CaZn2F6 in P-31m, (11-20) surface, ending in 2 F over F by r²SCAN -> surface energy σ 0.66 J/m^2
Ga2AlAsSe3 (0 1 0) surface in Cm, Ga2AlAsSe3-terminated, with Ga2AlAsSe3 beneath by r2SCAN+rVV10 -> surface energy σ 0.62 J/m^2
Sc4O5 (1 1 0) surface in I4/m, terminated by a half-occupied layer of O, with Sc and O beneath by r²SCAN -> surface energy σ 1.44 J/m^2
CaInAlS4 (1 1 0) surface in Cmcm, InAl-terminated, with S beneath by r²SCAN -> surface energy σ 0.52 J/m^2
SrMgB2O5 (1 0 -1) surface in P21/c, O-terminated, with a half-occupied layer of B4O4, O, O and Mg beneath by r²SCAN -> surface energy σ 1.00 J/m^2
Sr2Pd2Ge (1 0 0) surface in Fdd2, terminated by a half-occupied layer of Ge, with SrPd, SrPd, Ge and SrPd beneath by r²SCAN -> surface energy σ 0.85 J/m^2
magnesium hafnate (11-20) surface in R3c, O-terminated, with 2 O beneath by r²SCAN -> surface energy σ 1.82 J/m^2
Ba7Ge6 (1 2 1) surface in Pnma, terminated by Ba (out of BaGe), with Ba, a half-occupied layer of Ba4Ge4, Ba3Ge, Ge, Ge (out of BaGe) and Ba beneath by r²SCAN -> surface energy σ 0.57 J/m^2
Sr3AsN (1 0 0) surface in Pnma, terminated by 2 Sr, with As beneath by r2SCAN+rVV10 (remark: The ionisation energy lies outside the usual range, so it may be wrong) -> surface energy σ 0.77 J/m^2
Cu9O2(PO4)4(OH)2 (0 1 0) surface in P-1, O-terminated, with CuO beneath by r²SCAN -> surface energy σ 0.41 J/m^2
La3AsO3 (1 0 -2) surface in C2/m, LaO3-terminated, with La beneath by r²SCAN -> surface energy σ 0.81 J/m^2
CaSi2B2O8 in P-1, (100) surface, ending in O over SiO by r²SCAN -> surface energy σ 0.74 J/m^2
Pt5GaP (1 0 0) surface in P4/mmm, terminated by a half-occupied layer of Pt2Ga, with Pt3P beneath by r²SCAN -> surface energy σ 1.69 J/m^2
Hf4CoP (1 0 1) surface in P4/mcc, terminated by 2 Hf, with CoP beneath by r²SCAN -> surface energy σ 1.98 J/m^2
antiperovskite Na3OCl (1 1 0) surface, terminated by a half-occupied layer of Na, with NaOCl beneath by r²SCAN -> surface energy σ 0.52 J/m^2
neodymium orthoborate (1 0 0) surface in Pnma, BO3-terminated, with Nd beneath by r²SCAN -> surface energy σ 1.15 J/m^2
K6HgSe4 in P63mc, (10-10) surface, ending in K over 2 K by r2SCAN+rVV10 -> surface energy σ 0.31 J/m^2
GaGeSb (01-11) surface in P-3m1, GaGeSb-terminated, with GaGeSb beneath by r2SCAN+rVV10 -> surface energy σ 0.79 J/m^2
rutile-type nickel fluoride (1 1 0) surface, F-terminated, with Ni2F2 beneath by r2SCAN+U -> surface energy σ 0.76 J/m^2
BiCu2O4 (1 1 0) surface in I41/a, terminated by a half-occupied layer of Bi, with O beneath by r²SCAN -> surface energy σ 0.89 J/m^2
fluorite-type PtAl2 in Fm-3m, (111) surface, ending in Al over Pt by r²SCAN -> surface energy σ 1.29 J/m^2
silver cyanate (1 0 -1) surface in P21/m, O-terminated, with C beneath by r2SCAN+rVV10 -> surface energy σ 0.22 J/m^2
Mg8Pd2Zn (0 1 0) surface in C2/m, Mg8Pd2Zn-terminated, with Mg8Pd2Zn beneath by r²SCAN -> surface energy σ 0.95 J/m^2
ZrMn6Ge6 (10-11) surface in P6/mmm, terminated by 2 Ge, with 3 Mn beneath by r²SCAN -> surface energy σ 1.45 J/m^2